one HF molecule on free-standing graphene with a trivacancy (chemisorbed, molecule dissociated) was studied in r²SCAN+rVV10 (remark: bonds of the sheet break open; one such state, which may not be the lowest), where its perpendicular distance d of the centre of mass from the sheet's central plane equals 0.71 Å, its lateral distance of the center of mass from the defect center equals 0.33 Å, its Bader charge of the molecule's atoms together equals -0.55 e, its d_min(H_mol–C_sheet) equals 1.08 Å, its d_min(F_mol–C_sheet) equals 1.35 Å and its F-H distance between the molecule's formerly bonded atoms equals 2.074 Å.